Computed values

Pd5Bi2 (P-1), neutral Pd interstitial, 28-atom cell by PBEsol → density of electronic states g(E) within roughly 0.4 eV on either side of the Fermi level 0.514 states/eV per atom
Sn5Ge3Si4 (Pm, No. 6), neutral Si-on-Sn antisite (site 5 of 5), supercell size: 24 atoms by r2SCAN+rVV10 → density of electronic states g(E) within roughly 0.4 eV on either side of the Fermi level 0.070 states/eV per atom
Pd3HfTe7Se (P3m1, No. 156), Ni dopant on a Pd site (site 3 of 3), 1-in-9 replacement by r²SCAN → density of electronic states g(E) within roughly 0.4 eV on either side of the Fermi level 0.412 states/eV per atom
Hf3Pt2NiAl3 (P31m), neutral Ni-on-Pt antisite, 27-atom cell by rSCAN → density of electronic states g(E) within roughly 0.4 eV on either side of the Fermi level 0.337 states/eV per atom
NbTi2Cr2N5 (I4mm, No. 107), neutral vacancy on the Ti sublattice (site 1 of 2), supercell size: 50 atoms by r²SCAN (remark: not the ground state) → density of electronic states g(E) within roughly 0.4 eV on either side of the Fermi level 0.298 states/eV per atom, electron spin polarization in an energy window around E_F -0.58 %, maximum site-projected spin moment 2.503 μB
InTi3N (Cmmm, No. 65), neutral vacancy on the N sublattice, supercell size: 30 atoms by HSE06 → density of electronic states g(E) within roughly 0.4 eV on either side of the Fermi level 0.536 states/eV per atom
Cr2SrBa2O8 (R3m, No. 160) by PBEsol → density of electronic states g(E) within roughly 0.4 eV on either side of the Fermi level 0.391 states/eV per atom, electron spin polarization in an energy window around E_F 97.89 %, maximum site-projected spin moment 0.792 μB
In2Cu9Sc (C2/m, No. 12) by r²SCAN → density of electronic states g(E) within roughly 0.4 eV on either side of the Fermi level 0.461 states/eV per atom
Ti3Mo2Al2C3 (R3m), neutral C vacancy (site 3 of 3), 40-atom cell by r2SCAN+D3(BJ) → density of electronic states g(E) within roughly 0.4 eV on either side of the Fermi level 0.481 states/eV per atom
Al3AuPd4La2 (P-4m2, No. 115) by r²SCAN → density of electronic states g(E) within roughly 0.4 eV on either side of the Fermi level 0.584 states/eV per atom
Cu2GeTe3 (copper germanium telluride) (Cm, No. 8) by BEEF-vdW → density of electronic states g(E) within roughly 0.4 eV on either side of the Fermi level 0.292 states/eV per atom
SnS (tin(II) sulfide) (Amm2, No. 38) by r2SCAN+rVV10 → density of electronic states g(E) within roughly 0.4 eV on either side of the Fermi level 0.051 states/eV per atom
MoHf4C3N2 (R-3m, No. 166), O dopant on a N site, 1-in-6 replacement by MS-PBEl → density of electronic states g(E) within roughly 0.4 eV on either side of the Fermi level 0.255 states/eV per atom
PdTi3 (Pm-3n, No. 223), Hg dopant on a Pd site, 1-in-8 replacement by HSEsol → density of electronic states g(E) within roughly 0.4 eV on either side of the Fermi level 0.793 states/eV per atom
CuAu3 (Cmmm, No. 65) by HSE06 → density of electronic states g(E) within roughly 0.4 eV on either side of the Fermi level 0.227 states/eV per atom
Nb2W3Mo2 (R-3m), neutral W-on-Nb antisite, 28-atom cell by PBEsol → density of electronic states g(E) within roughly 0.4 eV on either side of the Fermi level 0.459 states/eV per atom